Computed values

At the PBE+D3(BJ) level, trigonal InAlNAs (P3m1) (remark: doubtful: it includes the strain energy of another functional's geometry) shows an energy relative to the composition-weighted average of Al<sub>2</sub>NAs and In<sub>2</sub>NAs in their P3m1 forms of -70.48 meV per atom.